Task: estimate the Boltzmann equation in r²SCAN result for hexagonal Ba3GaN3 (P6_3/m) (temperature: 300).
Answer: Tr(κ_L)/3 (r2SCAN, T = 300 K) 2.34 W/m-K, lowest directional κ_L at 300 K (r2SCAN, phonon BTE) 1.86 W/m-K, max-to-min anisotropy ratio of the phonon thermal conductivity at 300 K from r²SCAN BTE calculations 1.77, mean relative spectral width of the phonon modes at 300 K from Boltzmann transport theory at the r²SCAN level 3.22 % and off-diagonal share of the lattice thermal conductivity at 300 K from r2SCAN Boltzmann transport 9.60 %

Q: What does Boltzmann equation in r²SCAN give for trigonal LaMgIO6 (P-31c) (temperature: 300)?
A: The Tr(κ_L)/3 (r2SCAN, T = 300 K) is 4.9 W/m-K, the lowest directional κ_L at 300 K (r2SCAN, phonon BTE) is 4.77 W/m-K, the max-to-min anisotropy ratio of the phonon thermal conductivity at 300 K from r²SCAN BTE calculations is 1.05, the mean relative spectral width of the phonon modes at 300 K from Boltzmann transport theory at the r²SCAN level is 1.63 % and the off-diagonal share of the lattice thermal conductivity at 300 K from r2SCAN Boltzmann transport is 6.99 %.